Relaxed structures from a DFT study of these cases:
- an O vacancy with added F near the interface of amorphous SiO2 on β-Ga2O3(-201)
- an O vacancy near the interface of amorphous SiO2 on β-Ga2O3(-201)

They can include metastable forms and reference structures, such as a clean host or a free molecule. Learned potentials proposed many of the starting structures, and made any amorphous part.

A periodic cell (Ga60O156Si33), relaxed in r2SCAN:
249
Lattice="10.5862 0 0 0.3246 10.5813 0 0 0 27.0751" pbc="T T T"
Ga 4.163 6.808 0.31
Ga 8.043 0.564 0.38
Ga 10.322 2.86 0.62
Ga 1.825 4.73 0.682
O 9.838 1.076 0.826
O 3.577 5.135 0.845
O 5.89 7.147 0.904
O 8.102 9.361 0.89
O 9.042 6.52 1.029
O 1.479 3.001 1.124
O 2.124 0.303 1.222
O 10.83 8.849 1.242
Ga 6.434 8.813 1.35
O 6.993 1.603 1.427
O 3.111 7.975 1.383
O 4.167 2.345 1.488
O 9.123 3.832 1.548
O 6.337 4.431 1.466
O 5.188 10.086 1.521
O 0.899 5.956 1.67
Ga 0.227 0.038 2.244
Ga 4.609 4.051 2.242
Ga 9.104 8.409 2.238
Ga 7.498 3.207 2.303
Ga 6.63 6.07 2.32
Ga 5.365 1.183 2.363
Ga 2.534 2.06 2.418
Ga 1.558 7.511 2.412
Ga 3.599 9.577 2.43
Ga 9.757 5.433 2.509
O 7.269 7.962 2.986
O 9.607 10.001 3.233
O 0.861 1.475 3.295
O 1.789 9.27 3.305
O 3.027 3.65 3.407
O 8.016 5.279 3.409
O 5.134 5.643 3.389
O 10.094 7.251 3.408
O 3.558 0.708 3.49
O 5.825 2.821 3.486
O 6.428 0.045 3.629
O 8.607 2.235 3.619
O 0.194 4.355 3.707
O 4.622 8.498 3.694
O 2.383 6.508 3.788
Ga 8.108 0.553 4.111
Ga 10.307 2.647 4.141
Ga 1.899 4.794 4.241
Ga 4.111 6.833 4.28
Ga 6.276 9.004 4.291
Ga 7.827 5.169 5.241
Ga 1.653 9.359 5.19
Ga 5.66 2.97 5.317
Ga 9.977 7.292 5.273
Ga 3.528 0.867 5.356
O 7.377 3.492 5.774
O 1.067 7.743 5.843
O 3.317 9.751 5.832
O 5.226 1.272 5.933
O 9.501 5.622 5.861
O 0.207 0.019 5.95
O 8.04 0.621 5.978
O 10.215 2.784 6.01
O 6.585 6.307 5.979
O 2.371 2.085 6.122
O 4.495 4.165 6.112
O 1.727 4.88 6.102
O 3.878 6.963 6.121
O 8.761 8.461 6.066
O 6.128 9.071 6.14
Ga 8.487 2.421 6.889
Ga 9.583 10.044 6.906
Ga 7.206 7.73 7.049
Ga 0.787 1.544 7.103
Ga 10.571 4.534 7.093
Ga 5.059 5.709 7.132
Ga 2.104 6.621 7.086
Ga 2.954 3.613 7.165
Ga 4.226 8.719 7.17
Ga 6.163 0.144 7.286
O 6.833 1.965 7.835
O 9.55 1.18 8.005
O 9.02 3.924 8.087
O 3.294 5.361 8.142
O 0.547 6.075 8.115
O 5.459 7.476 8.102
O 2.661 8.151 8.118
O 4.788 10.284 8.133
O 1.154 3.288 8.157
O 10.4 8.952 8.226
O 1.733 0.454 8.332
O 6.139 4.68 8.347
O 8.255 6.76 8.283
O 4.018 2.556 8.436
Ga 9.939 7.272 8.815
Ga 7.842 5.058 8.931
Ga 1.51 9.374 8.869
Ga 3.391 0.909 9.034
Ga 5.552 3.175 9.204
O 7.214 2.108 9.251
Ga 7.26 9.925 9.714
Ga 9.115 1.418 9.868
Ga 3.072 5.522 10.007
Ga 5.244 7.649 10
Ga 0.89 3.402 10.056
O 6.964 8.15 10.34
O 9.007 10.28 10.323
O 0.24 1.776 10.533
O 4.777 5.936 10.498
O 2.574 3.872 10.63
O 1.955 6.775 10.744
O 9.77 7.328 10.657
O 4.108 8.892 10.675
O 1.237 9.438 10.681
O 3.063 1.16 10.816
O 7.633 5.195 10.782
O 5.867 0.343 10.9
O 10.291 4.58 10.926
O 5.433 3.275 11.028
O 8.213 2.31 11.429
Ga 10.097 9.238 11.523
Ga 7.921 7.074 11.562
Ga 0.422 6.192 11.691
Ga 2.606 8.373 11.75
Ga 1.392 0.71 11.875
Ga 8.7 4.154 12.042
Ga 5.635 4.949 11.953
Ga 4.587 10.449 11.993
Ga 6.341 1.796 12.072
Ga 3.494 2.819 12.071
O 8.601 8.654 12.458
O 10.293 0.172 12.621
O 6.31 6.543 12.601
O 2.85 10.011 12.681
O 0.666 7.874 12.808
O 4.666 1.577 12.875
O 1.835 2.316 12.91
O 8.909 5.978 12.943
Ga 9.062 1.428 12.974
O 4.086 4.454 12.96
O 1.338 5.173 13.017
O 3.593 7.305 13.003
O 6.893 3.778 13.246
O 5.625 9.393 13.226
O 7.421 0.747 13.436
O 9.625 3.127 13.417
Ga 7.418 9.514 13.527
Ga 2.981 5.75 13.652
Ga 5.319 7.66 13.732
Ga 0.787 3.556 13.756
Si 8.378 6.613 14.425
Si 0.528 7.909 14.436
O 7.335 7.87 14.536
Si 6.951 3.926 14.895
O 0.856 9.399 14.937
O 1.626 6.859 15.04
O 9.747 7.268 15.033
O 7.783 5.304 15.211
O 4.775 7.244 15.414
O 0.715 4.201 15.476
O 9.237 0.42 15.609
O 7.619 2.59 15.555
O 5.474 4.037 15.586
O 3.094 5.195 15.742
Si 1.456 5.517 15.982
Si 0.463 10.457 16.088
O 1.118 1.163 16.299
Si 8.075 1.286 16.386
O 3.209 2.799 16.431
Si 4.132 4.119 16.458
Si 4.814 8.045 16.772
O 3.872 9.392 16.844
O 6.833 0.364 16.888
O 6.342 8.491 17.155
Si 2.084 2.026 17.3
O 0.872 6 17.377
O 0.487 9.565 17.429
O 8.884 1.729 17.709
O 4.415 4.572 17.997
O 4.205 7.155 18.006
Si 6.722 9.81 17.999
O 2.976 1.076 18.232
O 8.079 4.164 18.175
O 1.266 2.986 18.33
Si 3.78 10.134 18.295
O 9.085 6.469 18.72
Si 4.823 5.923 18.831
O 6.426 6.131 18.804
Si 10.705 6.313 18.774
O 5.336 10.159 18.826
Si 8.425 2.744 18.857
Si 0.971 9.232 18.936
O 7.969 9.547 19.015
Si 7.857 5.482 19.095
O 2.56 9.453 19.148
O 0.706 7.693 19.321
O 7.053 2.216 19.552
Si 0.587 3.478 19.73
O 0.491 5.09 19.745
O 10.533 10.137 19.827
O 9.685 2.85 19.861
Si 8.988 9.816 20.256
O 4.277 5.927 20.354
O 7.859 4.986 20.635
Si 6.931 1.569 21.043
O 8.091 0.466 21.11
O 1.377 3.097 21.066
O 5.48 0.896 21.263
O 9.1 8.57 21.291
O 3.314 10.297 21.708
Si 7.283 4.359 22.015
Si 4.38 5.603 21.953
Si 4.13 0.836 22.147
O 7.313 2.742 22.082
O 3.529 2.316 22.153
O 5.718 4.725 22.178
Si 2.326 3.356 22.342
O 3.018 4.815 22.367
O 0.897 8.796 22.518
Si 9.835 8.665 22.741
Si 2.174 9.784 22.806
O 4.53 6.891 22.929
O 8.27 4.925 23.153
O 1.196 0.587 23.297
O 9.297 10.015 23.481
O 9.337 7.352 23.553
O 4.553 0.534 23.678
O 1.476 3.097 23.727
O 3.083 9.198 24.005
Si 8.295 6.222 24.116
O 6.762 6.648 24.267
Si 0.943 1.718 24.399
Si 5.25 7.191 24.381
O 5.554 8.776 24.628
Si 4.425 9.902 24.626
O 9.953 1.595 24.764
Si 9.029 0.227 24.887
O 8.774 5.78 25.579
O 4.318 6.68 25.583
O 7.71 0.691 25.666
O 1.702 1.413 25.816
O 9.975 9.665 25.882
O 4.124 10.471 26.114
O 0.3 7.198 26.273
O 1.857 9.356 26.319
Si 2.304 0.154 26.663
O 0.188 4.604 26.69
Si 9.852 6.012 26.734
Si 0.427 8.749 26.664
